CH3 adsorbed on the MeCp-precovered Rh(211) surface (1.7 MeCp/nm²), slab cell with a surface area of 1.78 nm² by optB88-vdW//rev-vdW-DF2 (remark: the same calculation in rev-vdW-DF2 missed its lab check on clean surfaces; the layer has a lower arrangement that the search missed) → adsorption energy, with more negative values meaning stronger binding -2.38 eV
O vacancy close to the Si(001)/Si4O5N2 interface, 2-coordinated site (all Si) in amorphous Si4O5N2, 4.8 Å away from interface 2 by HSE06 (remark: one site in one model; the carrier is trapped on other atoms nearby; its rebonding leaves an atom further out short of a bond; not converged with the cell's size; this method missed its lab check) → U_eff = E(q+1) + E(q−1) − 2E(q) at q = +1 -0.94 eV
4H-SiC [P63mc], Al on Si's site next to interstitial F, in its lowest form at each charge by HSE06 (remark: not checked against measurements) → lowest eigenvalue of the elastic dipole tensor in charge state 0 (positive for lattice expansion) 11.9 eV, intermediate principal elastic dipole component, charge 0 (sign convention: positive = expansive) 12.4 eV, P1 in the 0 charge state (elastic dipole principal values ordered P1 ≥ P2 ≥ P3, positive for dilatation of the crystal) 30.5 eV
Y2Si2O7 with an amorphous structure, reaction Si-O + HF → Si-F + H-O of one molecule with one Si-O bond, attack on Si with 4 O ligands, at one bond of length 1.57 Å selected for a low TS, leaving O attached to 1 Si and 2 Y at 125° and 140° relative to the bond by r2SCAN+rVV10 (remark: a learned potential made the glass; other bonds change too; the attacked bond doesn't fully break) → change in zero-point energy on reaction (from the free molecule and the empty glass) 0.11 eV